DFT results

- orthorhombic MgZnO2 in Pmc21, No. 26, W-for-Zn substitution (W_Zn), ordered phase of the alloy: r2SCAN tungsten Bader net charge at a total defect charge of +4 3.08 e, tungsten Bader net charge at a total defect charge of +3 2.71 e, tungsten Bader net charge at a total defect charge of +2 2.28 e, tungsten Bader net charge at a total defect charge of +1 1.81 e, tungsten Bader net charge at a total defect charge of 0 1.69 e
- alpha-Al2O3, H-Hf pair (H_i–Hf_Al), q = -1, S = 1/2, approximately C1 symmetry: DD-PBE0 on HSE06 geometries summed spin population Σρ(Al) 0.05 electrons, summed spin population Σρ(H) 0.07 electrons, summed spin population Σρ(Hf) 0.59 electrons, summed spin population Σρ(O) 0.28 electrons
- tetragonal SrTiO3, vacancy-Mg pair (V_O–Mg_Ti), charge +1, spin 1/2, on the O site with 4 Sr and 2 Ti at a mean 2.49 Å, about C1 symmetry, nucleus: Sr with 12 O at 2.63 to 2.93 Å, 2.89 Å from the atom with the most spin: r2SCAN on HSE06 geometries (remark: this charge is never the stable one; some of the distortion may be the host's own; the sign means little, as η is near 1) ⁸⁷Sr quadrupole coupling e²Qq/h 20.8 MHz
- Ta substituting for one Ti atom 4.6 Å beneath the Si/Ti-terminated (131) surface of C54 TiSi2, lattice parameters a < b < c: rev-vdW-DF2 Ta height above the topmost atoms of the clean surface -4.58 Å, Ta displacement from the ideal lattice site 0.01 Å, d_min(Ta–Si) 2.58 Å, d_min(Ta–Ti) 3.19 Å, net charge on tantalum (Bader partitioning) 0.74 e, max. host atom displacement 0.06 Å
- In monomer at a close-packed step on Nb(110): transition-state theory on RPBE with PBEsol's prefactor (remark: the same calculation in r2SCAN+rVV10 missed its lab check on barriers; the slab's magnetism may be an artefact) edge-diffusion jump rate per path along the base of the step at 25 °C 4.5e+08 s⁻¹, edge-diffusion jump rate per path along the base of the step at 100 °C 2.4e+09 s⁻¹, edge-diffusion jump rate per path along the base of the step at 250 °C 1.6e+10 s⁻¹, edge-diffusion jump rate per path along the base of the step at 400 °C 4.6e+10 s⁻¹
- cubic RuSi in Pm-3m, No. 221, under (110)[1-11] shear, all other stress components relaxed: r2SCAN (remark: past the first instability in r2SCAN) ε_⊥ (normal to the slip plane) at shear strain γ = 14% 2.3 %, ε_⊥ (normal to the slip plane) at shear strain γ = 17.5% 3.5 %, ε_⊥ (normal to the slip plane) at shear strain γ = 19.8% 4.4 %, ε_⊥ (normal to the slip plane) at shear strain γ = 21% 4.9 %, ε_⊥ (normal to the slip plane) at shear strain γ = 22.8% 5.7 %, ε_⊥ (normal to the slip plane) at shear strain γ = 24.5% 6.3 %
- dried a-SiO2 with strained, exposed Si atoms and 1.4 free OH groups per nm², N atom (bonded to 2 C and Si, and to Si of the surface) of intact adsorbed SiH2(NEt2)2, coverage = 0.69/nm2: r2SCAN ΔSCF on r2SCAN+rVV10 geometries (remark: not checked against measurements; one small patch, and a learned potential made the glass; the surface is metastable, as it has a lower form; at best metastable, as a reacted form is lower) N 1s core-level shift (CLS) vs. N bonded to 2 C and Si in gas-phase BDEAS 2.31 eV, initial-state part of the N 1s shift (relative to N bonded to 2 C and Si in gaseous SiH2(NEt2)2) 3.32 eV, final-state (screening) part of the N 1s shift (relative to N bonded to 2 C and Si in gaseous SiH2(NEt2)2) -1.01 eV
- Ga_i in amorphous Al3O3N, ground-state site in each structural model, averaged over models: r2SCAN+rVV10 on r2SCAN geometries (remark: not checked against measurements; a learned potential made the glass) E(+3/+1) - E_VBM 1.45 eV
- single Cd impurity in porous organosilicate glass (SiCOH) with methyl groups numbering two-thirds of the Si atoms, in charge state +1, E_F = (E_VBM + E_CBM)/2, averaged over the most favourable site per cell: DD-PBE0 on r2SCAN geometries (remark: not checked against measurements; the glass is a bond-switching model) dissolution energy with respect to a free Cd atom 0.36 eV
- tetragonal TiAl3 in I4/mmm, No. 139, S bound to the Al vacancy, symmetry-distinct Al site of lowest energy, 4 S–Ti and 8 S–Al contacts: r2SCAN shortest sulfur-titanium distance 2.47 Å, shortest sulfur-aluminum distance 2.96 Å, off-center displacement of S from the vacancy at the nearest ideal Al site 0.00 Å
- zinc-blende InP in F-43m, Ru on In's site, net spin 0 μB at charge +1 and 1 μB at charge 0: DD-r2SCAN (remark: such barriers missed their lab check, and real ones can be far lower) Marcus barrier height for electron trapping at the defect with charge +1 0.24 eV, classical barrier to hole trapping by the defect in charge state 0, from configuration-coordinate curves 0.79 eV, E_b (Marcus), hole capture, q = 0 0.62 eV
- rhombohedral LaAlO3 in R-3c, interstitial Ru: HSE06 (remark: a lower state may be missing; this method missed its lab check on levels) ZPL (h⁺ capture at q = 0) 2.95 eV, relaxation energy E_rel (hole capture, initial charge 0) 0.93 eV, average phonon energy for hole capture in charge state 0 74 meV, Huang–Rhys factor (lower bound) for hole capture in the 0 charge state 12.5, classical barrier for nonradiative hole capture in charge state 0 1.11 eV, emission peak energy for radiative hole capture in charge state 0 2.03 eV
- polar orthorhombic (Pca21) Hf0.5Zr0.5O2 with Ce on 12.5% of the cation sites, (111) film at +2% biaxial strain, one quasi-random Hf14Zr14Ce4O64 cell, uniform polarization reversal with oxygen crossing the cation planes, through Pbcm: r2SCAN+rVV10 cell volume per cation at the saddle point 34.65 Å^3, computed band gap (at the transition state) 2.15 eV
- a single Sb adatom on Rh(111): transition-state theory on r2SCAN+rVV10 with PBEsol's prefactor (remark: this method missed its lab check on barriers; the slab's magnetism may be an artefact) single-path hopping rate in the most favorable direction at 25 °C 2.3e+08 s⁻¹, single-path hopping rate in the most favorable direction at 100 °C 1.4e+09 s⁻¹, single-path hopping rate in the most favorable direction at 250 °C 1.1e+10 s⁻¹, single-path hopping rate in the most favorable direction at 400 °C 3.6e+10 s⁻¹
- reaction AlI* → Al* + I* on Al/Cu-terminated η2-CuAl(001) (axes b < c < a): RPBE//rev-vdW-DF2 (remark: this method puts whole depositions too far uphill) ΔE_rxn (species adsorbed separately) -0.14 eV
- 2H-WSe2, N-N pair (N_Se–N_Se), 2H, expt. lattice constants, q = 0, Cs defect symmetry: RPBE average N–W distance over 3 neighbors for the second of the defect's two N atoms 2.022 Å, average distance between one of the two defect N atoms and 3 neighboring W atoms 2.022 Å